Computed values

a-Si3N4 slab terminated by NH2 (4.3 nm⁻²) and NH (4.3 nm⁻²), reaction [C2H3O2]* + Hf(NEtMe)4 → NEtMe* + [C2H3O2]Hf(NEtMe)3 (Hf(NEtMe)4 = tetrakis(ethylmethylamido)hafnium) at a full inhibitor layer of acetic acid (bound by AcOH + NH2* → C2H3O2* + NH3; 4.3 per nm²), 1.16 nm² cell | r²SCAN+rVV10 (remark: not checked against measurements; its edge-sharing tetrahedra may be unusually reactive; one patch of a glass that a learned potential made; the slab has a lower form) | adsorbed-product state energy with respect to the isolated reactants: -1.41 eV | overall reaction energy, separated reactants to separated products: -0.67 eV
bond scission of adsorbed SiHF3 that gives SiF3* and H* on molybdenum (111) | RPBE//rev-vdW-DF2 (remark: not checked against measurements) | reaction energy relative to isolated adsorbed species, without coadsorbate interactions: -1.55 eV
reaction Co(acac)* → Co* + acac* on Co/Si-terminated CoSi(100), acac: acetylacetonate | optB88-vdW//rev-vdW-DF2 (remark: this method puts whole depositions too far uphill) | reaction energy relative to isolated adsorbed species, without coadsorbate interactions: 0.50 eV
amorphous HfO2 with 6.7 OH/nm², reaction O-H* + Hf(OtBu)4 → O-Hf(OtBu)3* + tBuOH (Hf(OtBu)4 = tetrakis(tert-butoxo)hafnium) at a full inhibitor layer of butanethiol (bound by BuSH + OH* → C4H9S* + H2O; 3.3 per nm²), less one molecule per cell,, 1.19 nm² cell | optB88-vdW//r²SCAN+rVV10 (remark: not checked against measurements; one patch of a glass that a learned potential made; the separated products may be too high) | overall reaction energy, separated reactants to separated products: -0.93 eV
O–P bond scission of PO* to O* + P* over the Ni/Si termination of NiSi(111) | r²SCAN+rVV10//rev-vdW-DF2 (remark: not checked against measurements) | reaction energy relative to isolated adsorbed species, without coadsorbate interactions: -0.86 eV
ligand dissociation step on Al-terminated gamma-TiAl(110) (Al(CH3CH(CH3)O)(CH3)2* → Al(CH3)2* + CH3CH(CH3)O*) | RPBE//rev-vdW-DF2 (remark: this method puts whole depositions too far uphill) | reaction energy relative to isolated adsorbed species, without coadsorbate interactions: 0.41 eV
transfer of one hydrogen atom from adsorbed CH2CCH2 to the Mo/N-terminated β-Mo2N(001) surface to leave adsorbed CH2CCH | rev-vdW-DF2 (remark: not checked against measurements) | reaction energy relative to isolated adsorbed species, without coadsorbate interactions: 0.00 eV
elementary step CH3CH2OH* + O* → CH3CH2O* + OH* on Ru(0001) | optB88-vdW//rev-vdW-DF2 (remark: not checked against measurements) | reaction energy relative to isolated adsorbed species, without coadsorbate interactions: -0.01 eV
bond-breaking step that turns adsorbed CH2CHCHCH into adsorbed CHCHCHCH plus hydrogen adatom on N/Ti-terminated TiN(100) | rev-vdW-DF2 (remark: not checked against measurements) | reaction energy relative to isolated adsorbed species, without coadsorbate interactions: 1.08 eV
H/Si(110) (1 H on each first-layer Si), reaction Si-H* + MoO2Cl2 → Si-(MoO2Cl2·H)*, 1.25 nm² cell | r²SCAN+rVV10 (remark: not checked against measurements) | adsorbed-product state energy with respect to the isolated reactants: -0.55 eV
HI* + Cl* -> HCl* + I* step on the W(110) slab | rev-vdW-DF2 (remark: not checked against measurements) | reaction energy relative to isolated adsorbed species, without coadsorbate interactions: -0.02 eV
Ta(CH3OH)(CH3O)N* decomposition to Ta(CH3O)N* and CH3OH* over the N-terminated (10-11) facet of epsilon-TaN | rev-vdW-DF2 (remark: this method puts whole depositions too far uphill) | reaction energy relative to isolated adsorbed species, without coadsorbate interactions: -0.08 eV
reaction SiH4* → SiH3* + H* on Ni-terminated δ-Ni2Si(100) (axes b < a < c) precovered with 1.9 (EtCp) per nm², 1.57 nm² cell | optB88-vdW//rev-vdW-DF2 (remark: not checked against measurements; it may split as it lands) | reaction energy relative to isolated adsorbed species, without coadsorbate interactions: 0.12 eV
amorphous SiO2 with 4.1 OH/nm², reaction butanal → C4H8O* (in which the surface's O-Si bond parts), 1.45 nm² cell | HSE06-D3(BJ)//r²SCAN+rVV10 (remark: not checked against measurements; one patch of a glass that a learned potential made; the slab has a lower form) | adsorbed-product state energy with respect to the isolated reactants: -1.58 eV
clean (111) surface of copper, reaction MoO2Cl2 → MoO2Cl* + Cl* at a full inhibitor layer of 3-hexyne (bound by hexyne → C6H9* + ½ H2; 2.7 per nm²), less one molecule per cell,, 1.48 nm² cell | rev-vdW-DF2//r²SCAN+rVV10 (remark: not checked against measurements; the inhibitors move aside, over an unknown barrier) | adsorbed-product state energy with respect to the isolated reactants: -1.55 eV
Si3H8* → SiH3SiH2* + SiH3* reaction on silicon-terminated IrSi(011) (axes b < a < c) | r²SCAN+rVV10//rev-vdW-DF2 (remark: not checked against measurements; an adsorbate has partly split) | reaction energy relative to isolated adsorbed species, without coadsorbate interactions: -3.55 eV